Simulation summary

When a B atom (bonded to 3 Br, and to O of the surface) of intact adsorbed BBr3 on hydroxylated α-Al2O3(0001), with 15.3 bridging OH per nm² (coverage 0.73 per nm²) is calculated with r2SCAN ΔSCF on r2SCAN+rVV10 geometries (remark: not checked against measurements; a bond of the surface opens), the core-level B 1s binding-energy shift (relative to B bonded to 3 Br in gaseous BBr3) is -2.33 eV, the initial-state part of the B 1s shift (relative to B bonded to 3 Br in gaseous BBr3) is -1.44 eV and the final-state (screening) part of the B 1s shift (relative to B bonded to 3 Br in gaseous BBr3) is -0.89 eV.
We ran rev-vdW-DF2 on the reaction BHOCH(CH2N(CH3)2)(CH3)* → dmap* + BH* on Cu(111) (dmap: 1-dimethylamino-2-propoxide) (remark: not checked against measurements) and found that its reaction energy (each species adsorbed separately) is 1.11 eV.
We ran r2SCAN+rVV10 on antipolar o-ZrO$_2$ (Pbca) with 6.25% Gd cation substitution compensated by 1.56% vacancies on the O sublattice (in-plane cell vectors of the polar phase's (001) plane scaled by +2% biaxial strain, own orientation of lowest energy, one special quasi-random Zr$_{30}$Gd$_2$O$_{63}$ cell) (remark: not checked against measurements) and found that its shortest edge of the pseudocubic cell is 4.976 Å, its middle edge of the pseudocubic cell is 5.190 Å and its longest edge of the pseudocubic cell is 5.382 Å.
We ran RPBE ΔSCF on r2SCAN+rVV10 geometries on a surface Ir atom (bonded to 9 Ir, and to O of the adsorbate; 1.2 Å below the adsorbate-free surface's top heavy atom) beside intact adsorbed EtOH on Ir(111)-(2×2) with 0.25 ML of O in fcc sites (θ = 0.98 nm⁻²) and found that its core-level Ir 4f7/2 binding energy (from the Fermi level, calibrated to one measured line) is 60.44 eV and its core-level Ir 4f7/2 binding-energy shift (relative to the substrate's own line) is -0.37 eV.
When the gas-phase dissociative electron attachment e⁻ + Ru(allyl)Cl(CO)2 → Ru(allyl)Cl(CO)⁻ + CO is calculated with PBE0-D3(BJ)//ωB97X-D3(BJ) (remark: not checked against measurements), the thermochemical threshold energy at 0 K is -0.42 eV.
When Ta$_3$AlC$_2$ in P6$_3$/mmc (monocrystalline, zero surface specularity, mean over crystallographic orientations) is calculated with r2SCAN + a Boltzmann size-effect model (remark: not checked against measurements; its bulk resistivity comes from a calculation that missed its lab check), the square-wire resistivity at 295 K (5 nm wide) is 182 μΩ cm, the square-wire resistivity at 295 K (10 nm wide) is 106 μΩ cm, the square-wire resistivity at 295 K (20 nm wide) is 66.5 μΩ cm and the square-wire resistivity at 295 K (50 nm wide) is 42.4 μΩ cm.
We ran detailed balance with unit sticking on r2SCAN+rVV10//rev-vdW-DF2 on HF on Rh(111) (remark: the same calculation in rev-vdW-DF2 missed its lab check on binding energies; the slab's lower magnetic state isn't used) and found that its log10 of the desorption rate constant in s⁻¹ (200 °C) is 11.0, its log10 of the desorption rate constant in s⁻¹ (300 °C) is 11.3 and its log10 of the desorption rate constant in s⁻¹ (400 °C) is 11.5.
When a Zn atom (bonded to 4 O at 1.93 to 2.09 Å) in a-In-Zn-O (cation ratio In:Zn = 1:2) (melt-quench model no. 1, without defects) is calculated with r2SCAN with semicore states (remark: such values missed their lab check; a learned potential made the glass), the quadrupole coupling C_Q of ⁶⁷Zn is 23.8 MHz.